First-principles data

## dissociation of adsorbed PtF into adsorbed Pt and F on Pt(111)
rev-vdW-DF2 results
remark: this method missed its lab check
reaction barrier measured from the adsorbed reactant: 1.09 eV

## monoclinic zirconium oxide, Ca–Ta defect pair (Ca_Zr–Ta_Zr), charge 0, spin 1/2, about C1 symmetry, nucleus: Zr with 7 O at 2.04 to 2.27 Å, 2.13 Å from the atom with the most spin
HSE06 results
remark: this charge is never the stable one
⁹¹Zr nuclear quadrupole coupling constant (NQCC): -12.0 MHz
asymmetry parameter η: 0.72
Voronoi spin population of the atom: -0.014 electrons
site-projected net spin of s character (PAW sphere): -0.003 electrons
p-projected spin magnetization within the atom's PAW sphere: -0.001 electrons
d contribution to the site's PAW-sphere spin magnetisation: -0.012 electrons

## alpha-quartz silicon(IV) oxide in P3221, S–Sn defect pair (S_O–Sn_Si), spin-polarized, total moment 0 μB at charge state 0 and 1 μB at charge state -1
HISS results
remark: such values missed their lab check
Franck–Condon shift d_FC in charge state 0, from the geometry of charge state -1: 1.97 eV
Franck–Condon shift d_FC in charge state -1, from the geometry of charge state 0: 1.93 eV

## oxygen vacancy near the GeO2/Ge(111) interface, 3.6 Å deep in the a-GeO2 layer measured from interface 1, bonded to 2 Ge
HSE06 results
remark: one site in one model; one charge is only metastable; this method missed its lab check; includes rebonding
vertical charge transition level above the Ge VBM (charge -1 → 0): 0.22 eV
reorganisation energy released in charge state 0 after vertical charge transition from -1: 1.37 eV
offset ΔQ of the potential energy minima in the configuration coordinate diagram, 0/-1: 9.4 amu^½ Å